DFT results

WMoSe2Te2 in P3m1, Sb substituting for Te (site 3 of 4), 1 in 12 by PBE (remark: doubtful) -> cell spin magnetic moment 0.369 Bohr magnetons, maximum local spin moment 0.068 Bohr magnetons
Ga<sub>2</sub>Al<sub>3</sub>Sb<sub>5</sub> in Cm, #8, point defect Va<sub>Al</sub>[0] (site 2 of 3), supercell of 30 atoms by PBE+D3(BJ) (remark: doubtful) -> cell spin magnetic moment 0.327 Bohr magnetons, maximum local spin moment 0.057 Bohr magnetons